optB88-vdW predicts that aluminum on the silicon site (next to 3 Ge and 1 Si) in triclinic ordered Ge0.4Si0.6 (#2) (1 in 18) (remark: doubtful: it includes the strain energy of another functional's geometry) has an energy of substitution of 0.1 eV.
RPBE gives the (11-20) surface of rhombohedral ordered Mg0.2Zn0.8Te (#160) (4.4 Å film) an electron affinity χ of 2.6 eV.
PBE+D3(BJ) predicts that a sheet of monoclinic SnNbSe2Te2 (#10) (2 layers) has a cleavage energy of 0.5 J/m2.
DFT-PBE gives trigonal NiFe2 (#164) a density of electronic states g(E) within roughly 0.4 eV on either side of the Fermi level of 1.188 states/eV per atom, an electron spin polarization in an energy window around EF of -53.85 % and a maximum local spin moment of 2.548 μ_B.